{"compound": "bare (110) face of molybdenum", "system": "reaction C5H13O2Si* + H2O → C5H14O2Si + OH* at a full inhibitor layer of trimethoxy(propyl)silane (bound by Si(nPr)(OMe)3 → SiC5H13O2* + CH2O* + ½ H2; 2.0 per nm²), 1.54 nm² slab cell, gas phase at 10 Pa", "method": "transition-state theory on optB88-vdW//r²SCAN+rVV10", "remark": "r2SCAN+rVV10 missed its lab check on layers' densities and losses; other bonds change too", "Arrhenius activation energy of desorption of the gaseous product (250 °C) [eV]": 1.32, "log10 of the rate constant of desorption of the gaseous product in s⁻¹ (250 °C)": 8.6}
{"compound": "methylated amorphous SiO2 (a model of SiOCH), with 2.8 Si-CH3 and 1.4 OH per nm²", "system": "reaction O-H* + MoO2Br2 → O-MoO2Br* + HBr, 1.45 nm² cell, gas at 10 Pa", "method": "transition-state theory on ωB97M-V//r²SCAN+rVV10", "remark": "not checked against measurements; one patch of a glass that a learned potential made; the slab may have a lower form", "Arrhenius activation energy of desorption of the gaseous product (250 °C) [eV]": 0.23, "log10 of the rate constant of desorption of the gaseous product in s⁻¹ (250 °C)": 12.5}